With r2SCAN, we obtain for Yb2Ni4SnPb (space group P4/mmm) a calculated energy band gap of 0.00 eV.
Calculations on a Rb2PBr5(100) slab (space group I4mm) (7.7 Å film) with WC yield an EA of 3.00 eV.
Calculations on the (110) surface of Pt4Cu (space group I4/m) (8.6 Å film) with v2-sregTM yield a vacuum work function of 5.42 eV.
With PBEsol, we obtain for a SmRh2Ge2(100) slab (space group I4/mmm) (8.2 Å film) a vacuum work function of 4.06 eV.
With r2SCAN, we obtain for neutral interstitial copper (Cu_i) in Ag7Cu2 (space group R-3) (36-atom cell) (remark: doubtful) an electronic density of states near the Fermi level (within about 0.4 eV) of 0.237 states/eV per atom.
Calculations on a chromium atom occupying a calcium lattice site (CrCa) in CaCu2O3 (space group Pmmn) (1 in 8) with r2SCAN (remark: doubtful) yield a total magnetization of the cell of 3.328 Bohr magnetons.
Calculations on an ordered W0.625Mo0.375(110) slab (space group P4/mmm) (11.1 Å film) with r2SCAN yield a vacuum work function of 4.71 eV.
With mBJ, we obtain for ordered In0.75Ga0.25VO4 (space group C2) a directional harmonic mean hole mass ⟨1/m_h*⟩⁻¹ of 1.868 m0.